formula	space group	system	method	remark	step energy per repeat unit at the midpoint of the pure-element chemical potential limits [meV]	E_step per unit length (μ midway between the pure-element limits) [meV/Å]	titanium-rich step-edge formation energy per repeat (μ_Ti at its pure-element value) [meV]	nitrogen-rich step-edge formation energy per repeat (μ_N at its pure-element value) [meV]
titanium nitride	Fm-3m	square-microfaceted, densely packed step (type A) on the (111) surface, terminated by Ti atoms,, (112) vicinal model, 6.9 Å terrace width, non-reconstructed one-layer step, energetically preferred edge termination in PBEsol halfway between the chemical potential limits, 3-coordinate N as its lowest-coordinated atom, nitrogen surplus of 1.3 atoms per edge repeat referenced to crystal and terraces	LDA on rescaled PBEsol geometries	the same calculation in r2SCAN+rVV10 missed its lab check; the unreconstructed terrace may be unstable against steps	-697	-235.8	2207	-3601